r2SCAN+rVV10 gives C14H12Cl2N2O2Os (No. 15) an average electron effective mass of 2.40 m_e. r²SCAN predicts that CaAg(SeO3)2 (No. 15) has an average electron effective mass of 15.00 m_e. r2SCAN+rVV10 gives RaFe2Se3 (No. 6) an average electron effective mass of 8.40 m_e. r²SCAN gives CuMg5O6 (No. 12) an average electron effective mass of 13.00 m_e. r2SCAN+U predicts that MgV4O4(PO4)4 (No. 2) has an average electron effective mass of 5.30 m_e. r2SCAN+U predicts that CsTiVF6 (No. 74) has an average electron effective mass of 6.60 m_e. r²SCAN predicts that LiCeOTe (No. 129) has an average electron effective mass of 6.20 m_e. r2SCAN+rVV10 gives C10H22Cl2N2O4 (No. 2) an average electron effective mass of 2.70 m_e. r²SCAN gives KPbGaF6 (No. 149) an average electron effective mass of 1.20 m_e. r2SCAN+rVV10 predicts that RbPaSnS4 (No. 74) has an average electron effective mass of 4.70 m_e. r²SCAN predicts that Tl2CaP2O6 (No. 166) has an average electron effective mass of 0.71 m_e. r2SCAN+rVV10 gives C10H6CrO5 (No. 2) an average electron effective mass of 18.00 m_e. r²SCAN predicts that CdBeSe2 (No. 31) has an average electron effective mass of 0.20 m_e. r2SCAN+rVV10 gives Y2SiI2 (R-3m) an average electron effective mass of 0.35 m_e. r2SCAN+rVV10 gives ZnAs2F8 (C2/c) an average electron effective mass of 1.20 m_e. r2SCAN+rVV10 gives Na2LiAlSb2 (No. 72) an average electron effective mass of 0.57 m_e. r²SCAN predicts that MnInAlS4 (No. 82) has an average electron effective mass of 1.00 m_e. r²SCAN predicts that LiCaAl3N4 (No. 88) has an average electron effective mass of 0.73 m_e. r²SCAN gives Sr2Ag2IrO6 (No. 12) an average electron effective mass of 7.80 m_e. r2SCAN+U gives Ni3Mn2Nb(PO4)6 (No. 1) an average electron effective mass of 2.40 m_e. r2SCAN+rVV10 gives Ba2SiS4 (Pnma) an average electron effective mass of 0.76 m_e. r²SCAN gives Ba2SrGe12O27 (No. 5) an average electron effective mass of 0.39 m_e. r2SCAN+rVV10 predicts that Cs2Np2VSe6 (C2/m) has an average electron effective mass of 9.90 m_e. r²SCAN gives La6CrGe2S14 (No. 1) an average electron effective mass of 2.90 m_e.